First-principles data

## Ge8SSe3Te4 (space group Pm, #6), +0.8% axial strain in the [010] direction
DFT (LDA) results
electron effective mass: 0.24 m_e

## orthorhombic La2Ti2O7 (space group Cmc21, #36), +3% (001) biaxial strain, out-of-plane dimension fixed
DFT-r2SCAN results
electron effective mass: 1.89 m_e